Simulation summary

| compound | case | method | remark | result |
|---|---|---|---|---|
| Si(100)-(2×1), with one H on each dimer atom | etch step (*Si)SiF3 + HF(g) + HF(g) → *SiH + HF(g) + SiF4(g) (HF breaking the last Si-Si back bond, with a second HF as the proton's relay; once the site has reacted with 2 HF), 1.18 nm² cell | transition-state theory on HSE06-D3(BJ)//r2SCAN+rVV10 | r2SCAN+rVV10 missed its lab check on barriers | log10 of the first-order rate constant in s⁻¹ for reaction of the adsorbed reactant at 25 °C -16.5; log10 of the first-order rate constant in s⁻¹ for reaction of the adsorbed reactant at 250 °C -4.3; log10 of the first-order rate constant in s⁻¹ for reaction of the adsorbed reactant at 600 °C 2.2 |
| alpha-cristobalite SiO₂ (101) surface, single silanol coverage 4.9 /nm² | reaction O-SiH(NMe2)2* + H2O + H2O → O-SiH(NMe2)(OH)* + HNMe2 + H2O (co-reactant's ligand exchange; following O-H* + SiH(NMe2)3 → O-SiH(NMe2)2* + HNMe2; the grafted Si is bonded to one O of the surface), surface supercell of 1.63 nm² | transition-state theory on ωB97M-V//r2SCAN+rVV10 with a CCSD(T) cluster correction | r2SCAN+rVV10 missed its lab check on barriers; the products lie above the transition state | log₁₀ of the first-order rate constant for reaction from the adsorbed state, in s⁻¹, at 100 °C -4.0; log₁₀ of the first-order rate constant for reaction from the adsorbed state, in s⁻¹, at 200 °C -1.0; log₁₀ of the first-order rate constant for reaction from the adsorbed state, in s⁻¹, at 300 °C 1.0; log₁₀ of the first-order rate constant for reaction from the adsorbed state, in s⁻¹, at 400 °C 2.4 |
| otherwise H-passivated Si(001)-2×1 surface | reaction CH3* + H* → CH4(g) (recombinative desorption) at neighbouring atoms of two dimers in one row (Ge-CH3 and Ge-H), surface supercell of 2.36 nm² | transition-state theory on rev-vdW-DF2//r2SCAN+rVV10 | r2SCAN+rVV10 missed its lab check on barriers; a state with two lone dangling bonds may have a lower, spin-polarized form | log10(k/s⁻¹) from the start of the reaction path at 400 °C -3.3; log10(k/s⁻¹) from the start of the reaction path at 600 °C 0.5; log10(k/s⁻¹) from the start of the reaction path at 800 °C 2.9; log10(k/s⁻¹) from the start of the reaction path at 1000 °C 4.5 |